Computed values

alpha-cristobalite SiO2(101) with 4.9 surface hydroxyls per nm² present as single silanols, MoOCl4 adsorbed, slab cell with a surface area of 1.63 nm² by optB88-vdW//r²SCAN+rVV10 (remark: not checked against measurements) → molecular adsorption energy (negative if bound) -0.99 eV